First-principles data

PET-OMat-S (machine-learned potential) gives TiAgAl2 (Fm-3m) a lowest zone-center optical phonon frequency (negative if imaginary) of 147.5 cm^-1.
r²SCAN predicts that iron platinum nickel boride (FePtNi2B2) (Fmm2) has a magnetic moment per atom of 0.45 Bohr magnetons per atom.
LDA gives Zn2F3I (Cm) (remark: doubtful) a hole effective mass m_h* harmonically averaged over directions of 1.333 m₀.
LDA (VWN) gives spinel CdIn2O4 (Fd-3m) (+2.4% biaxial strain in the (111) plane) a calculated minimum direct band gap of 0.838 eV.
r2SCAN+rVV10 predicts that intermetallic Hf2TiMnAl3 (P6mm) (+2% uniaxial strain along [11-20]) (remark: doubtful) has a magnetic moment per atom of 0.31 Bohr magnetons per atom.
GAM predicts that D022 VPd3 (I4/mmm) (+4.5% shear strain between [100] and [001]) has a calculated energy band gap of 0.00 eV.
GGA-PBEsol predicts that ordered Mg0.6Cd0.2Hg0.2Se0.2Te0.8 (Cm) has a volume of 32.3 Å³/atom.
HSE predicts that nickel zinc germanide (NiZnGe) (Pmmm) has a heat of formation of -0.11 eV per atom.
AM05 predicts that cesium bismuth fluoride (CsBi2F7) (Cmmm) has a volume of 19.8 Å³/atom.
PET-OMAD-S (machine-learned potential) gives ordered Mg0.5Zn0.5Se0.5Te0.5 (Cc) a lowest zone-center optical phonon frequency (negative if imaginary) of 55.92 cm^-1.
r²SCAN gives NaCuHgSnS4 (I-4) a heat of formation of -0.59 eV per atom.
SevenNet-0 (machine-learned potential) gives hafnium nitride (Hf2N) (P-3m1) a heat of formation of -1.36 eV per atom.